Q: What does r²SCAN give for IrCoCrMo (space group Pmmm, #47)?
A: The field gradient Vzz (Mo) is 1.42 ×10²¹ V/m², the field gradient's asymmetry (Mo) is 0.53, the quadrupole coupling size (Mo) is 0.753 MHz and the highest NQR line (Mo) is 0.215 MHz.

Q: What does r²SCAN give for Sn4AuRh3Ba2 (space group P-4m2, #115)?
A: The field gradient Vzz (Au) is 14.2 ×10²¹ V/m² and the field gradient's asymmetry (Au) is 0.00.

Q: What does r²SCAN give for Ir6LaGe6 (space group P6/mmm, #191)?
A: The field gradient Vzz (Ir) is 6.56 ×10²¹ V/m² and the field gradient's asymmetry (Ir) is 0.08.

Task: estimate the r²SCAN+rVV10 result for NiAuBi3 (space group P21/m).
Answer: field gradient Vzz (Au) -10.5 ×10²¹ V/m² and field gradient's asymmetry (Au) 0.04

Q: What does r²SCAN give for In2AuY (space group P4/mmm, #123)?
A: The field gradient Vzz (Au) is 3.10 ×10²¹ V/m², the field gradient's asymmetry (Au) is 0.00, the quadrupole coupling size (Au) is 41.0 MHz and the highest NQR line (Au) is 20.5 MHz.

Task: estimate the r²SCAN result for Au2Y6N (space group P21/c, #14).
Answer: field gradient Vzz (Au) 11.8 ×10²¹ V/m², field gradient's asymmetry (Au) 0.34, quadrupole coupling size (Au) 156 MHz and highest NQR line (Au) 79.3 MHz

Task: estimate the r²SCAN result for Na2YIrO6 (space group P21/c).
Answer: field gradient Vzz (Ir) -6.35 ×10²¹ V/m², field gradient's asymmetry (Ir) 0.97, quadrupole coupling size (Ir) 125 MHz and highest NQR line (Ir) 71.8 MHz

Q: What does r²SCAN+rVV10 give for InIrSe3 (space group R-3)?
A: The field gradient Vzz (Ir) is 8.57 ×10²¹ V/m², the field gradient's asymmetry (Ir) is 0.00, the quadrupole coupling size (Ir) is 169 MHz and the highest NQR line (Ir) is 84.6 MHz.

Q: What does r²SCAN+rVV10 give for FeN2Se2 (space group C2/m, #12)?
A: The field gradient Vzz (Fe) is 8.93 ×10²¹ V/m², the field gradient's asymmetry (Fe) is 0.16, the field gradient Vzz (N) is -11.6 ×10²¹ V/m², the field gradient's asymmetry (N) is 0.01, the quadrupole coupling size (N) is 5.75 MHz and the highest NQR line (N) is 4.32 MHz.

Task: estimate the r²SCAN result for IrLu6O12 (space group R-3, #148).
Answer: field gradient Vzz (Ir) 8.30 ×10²¹ V/m² and field gradient's asymmetry (Ir) 0.01

Task: estimate the r²SCAN+rVV10 result for Ba2CuAuP2 (space group P-6m2).
Answer: field gradient Vzz (Au) 59.8 ×10²¹ V/m², field gradient's asymmetry (Au) 0.00, quadrupole coupling size (Au) 791 MHz and highest NQR line (Au) 395 MHz

Task: estimate the r²SCAN+rVV10 result for IrAg3Cl7 (space group Cm, #8).
Answer: field gradient Vzz (Ir) -13.7 ×10²¹ V/m², field gradient's asymmetry (Ir) 0.75, quadrupole coupling size (Ir) 271 MHz and highest NQR line (Ir) 148 MHz

Q: What does r²SCAN give for IrNiFe2 (space group I4/mmm, #139)?
A: The field gradient Vzz (Ir) is -0.57 ×10²¹ V/m², the field gradient's asymmetry (Ir) is 0.00, the quadrupole coupling size (Ir) is 11.3 MHz and the highest NQR line (Ir) is 5.64 MHz.

Q: What does r²SCAN give for La2PtAuZn4 (space group Amm2)?
A: The field gradient Vzz (Pt) is 37.0 ×10²¹ V/m², the field gradient's asymmetry (Pt) is 0.06, the field gradient Vzz (Au) is 31.4 ×10²¹ V/m², the field gradient's asymmetry (Au) is 0.25, the quadrupole coupling size (Au) is 416 MHz and the highest NQR line (Au) is 210 MHz.

Q: What does r²SCAN give for LiHg2IO6 (space group R-3)?
A: The field gradient Vzz (Hg) is 33.3 ×10²¹ V/m², the field gradient's asymmetry (Hg) is 0.00, the quadrupole coupling size (Hg) is 311 MHz and the highest NQR line (Hg) is 156 MHz.

Task: estimate the r²SCAN+rVV10 result for Pd2NiBa8 (space group C2/m, #12).
Answer: field gradient Vzz (Ni) -2.73 ×10²¹ V/m², field gradient's asymmetry (Ni) 0.46, quadrupole coupling size (Ni) 10.7 MHz, highest NQR line (Ni) 5.53 MHz, field gradient Vzz (Pd) 7.31 ×10²¹ V/m² and field gradient's asymmetry (Pd) 0.38

Q: What does r²SCAN give for AgIrLa3 (space group Pnma, #62)?
A: The field gradient Vzz (Ir) is 38.5 ×10²¹ V/m², the field gradient's asymmetry (Ir) is 0.15, the quadrupole coupling size (Ir) is 760 MHz and the highest NQR line (Ir) is 381 MHz.

Q: What does r²SCAN give for GaPtLa2 (space group P21/m, #11)?
A: The field gradient Vzz (Pt) is 32.3 ×10²¹ V/m² and the field gradient's asymmetry (Pt) is 0.31.

Q: What does r²SCAN give for Ir3CoCr4 (space group I4/mmm, #139)?
A: The field gradient Vzz (Cr) is -0.94 ×10²¹ V/m² and the field gradient's asymmetry (Co) is 0.38.

Q: What does r²SCAN give for Zn5IrTi2 (space group Pbam, #55)?
A: The field gradient Vzz (Ir) is 13.8 ×10²¹ V/m² and the field gradient's asymmetry (Ir) is 0.84.

Task: estimate the r²SCAN result for AuPdNb (space group Pnma, #62).
Answer: field gradient Vzz (Au) -3.04 ×10²¹ V/m², field gradient's asymmetry (Au) 0.76, quadrupole coupling size (Au) 40.2 MHz and highest NQR line (Au) 21.9 MHz

Task: estimate the r²SCAN result for Al5PtIrLa (space group Imm2, #44).
Answer: field gradient Vzz (Ir) -0.96 ×10²¹ V/m² and field gradient's asymmetry (Ir) 0.68

Q: What does r²SCAN give for PtIrMgSc (space group P4mm, #99)?
A: The field gradient Vzz (Ir) is -8.29 ×10²¹ V/m², the field gradient's asymmetry (Ir) is 0.00, the quadrupole coupling size (Ir) is 164 MHz and the highest NQR line (Ir) is 81.8 MHz.

Q: What does r²SCAN give for IrRh5Cr2 (space group Amm2, #38)?
A: The field gradient Vzz (Ir) is 2.62 ×10²¹ V/m², the field gradient's asymmetry (Ir) is 0.44, the quadrupole coupling size (Ir) is 51.8 MHz and the highest NQR line (Ir) is 26.7 MHz.